Computed values

Formula & Case & Theory & Result \\
\hline
MoS2 & recoiling Mo atom, 2H polytype, bonded to 6 S, 150-atom cell at 0 K, at r2SCAN+rVV10's lattice, kicked about 3° off the line of one of its bonds, away from that neighbour, 42° from pointing at a bonded neighbour, 47° from the c axis, on a line that passes 1.3 Å from the S atom 3.8 Å ahead & r2SCAN molecular dynamics & peak displacement of the struck atom (6.91 eV recoil) 0.87 Å; peak displacement of the struck atom (11.9 eV recoil) 1.77 Å; peak displacement of the struck atom (14.3 eV recoil) 1.98 Å; peak displacement of the struck atom (17.2 eV recoil) 2.22 Å; peak displacement of the struck atom (20.6 eV recoil) 2.77 Å; peak displacement of the struck atom (24.8 eV recoil) 4.43 Å \\
InGaAs₂ & knocked-on arsenic atom, CuAu-type ordered zinc blende, 2 Ga + 2 In nearest neighbours, 144-atom supercell, 0 K, PKA along [0.53 -1 -0.79], 57° from the nearest bond, impact parameter 1.5 Å to the In atom 4.7 Å ahead along the path & r2SCAN molecular dynamics & peak displacement of the struck atom (6.91 eV recoil) 2.58 Å; peak displacement of the struck atom (8.29 eV recoil) 2.90 Å; peak displacement of the struck atom (9.95 eV recoil) 3.46 Å; peak displacement of the struck atom (10.9 eV recoil) 4.06 Å; peak displacement of the struck atom (11.9 eV recoil) 5.91 Å \\